Simulation summary

compound, system, theory, Si-F distance at the transition state (a bond that the reaction forms) [Å], O-H distance at the transition state (a bond that the reaction forms) [Å], Si-H distance at the transition state (a bond that the reaction forms) [Å], fluorine–hydrogen separation in the transition state for the bond that breaks [Å], oxygen–hydrogen separation in the transition state for the bond that breaks [Å], TS bond distance of the Si–Si bond cleaved in the reaction [Å]
Si(110):H (1 H per top Si), "etch step (*Si)(*SiH)2SiF + HF(g) + H2O(g) → (*Si)(*SiH)SiF2 + *SiH2 + H2O(g) (HF breaking the Si-Si chain bond, with H2O as the proton's relay), computational cell spanning 1.25 nm² in the surface plane", r2SCAN+rVV10, 1.72, 0.98, 1.75, 1.76, 1.41, 2.55